wurtzite aluminum nitride [P6₃mc], pair made of Be substituting for Al and a vacancy on the N sublattice, charge +1, spin 1/2, about Cs symmetry, nucleus: Al with 4 N at 1.88 to 1.91 Å, 3.0 Å from the atom with the most spin, mean of 2 alike | DD-PBE0 on HSE06 geometries (remark: the isotropic part lacks core polarization) | isotropic ²⁷Al hyperfine coupling a: 10.2 MHz | axial ²⁷Al hyperfine coupling b (A∥ = a + 2b): 0.84 MHz
α-Al2O3 [R-3c], interstitial Ni, charge +1, spin 1/2, about Ci symmetry, nucleus: Al with 6 O at 1.84 to 1.99 Å, 3.68 Å from the atom with the most spin, mean of 2 alike | DD-PBE0 on HSE06 geometries (remark: the isotropic part lacks core polarization) | isotropic ²⁷Al hyperfine coupling a: 3.22 MHz | axial ²⁷Al hyperfine coupling b (A∥ = a + 2b): 0.60 MHz